DFT results

Within r²SCAN, YCoGe in No. 62 is found to have a maximum atomic magnetic moment μ_max of 1.35 Bohr magnetons, a μ_0M_s of 0.00 T, an absolute spin polarisation at the Fermi level of 0.00 % and an energy of the lowest non-ferromagnetic order relative to the ferromagnetic state of -67 meV per magnetic atom.